First-principles data

We ran HSE06 on neutral antisite Li on the Ru sublattice in LiSc2RuO6 (P21/c) (40-atom host supercell, chemical potentials taken from the elemental phases) (remark: not the ground state; doubtful: it includes the strain energy of another functional's geometry) and found that its formation energy is 6.4 eV.